Computed values

* monoclinic hafnium oxide (P21/c), defect pair of a S atom occupying an O lattice site and a Lu atom occupying a Hf lattice site (S_O–Lu_Hf), charge 0, spin 1/2, on the O site with 3 Hf at a mean 2.08 Å, about C1 symmetry, nucleus: Lu with 6 O at 2.14 to 2.31 Å and 1 S at 2.89 Å, part of the defect, 2.89 Å from the atom with the most spin: r2SCAN on HSE06 geometries (remark: this charge is never the stable one; the isotropic part lacks core polarization) Fermi contact hyperfine coupling of ¹⁷⁵Lu 25.8 MHz, anisotropic ¹⁷⁵Lu hyperfine constant b (A∥ = a + 2b) 9.22 MHz